First-principles data

Formula & Symmetry & Functional & Calculated Eg [eV] \\
\hline
InGaY₄N₆ & Cm, #8 & DFT-LDA & 1.06 \\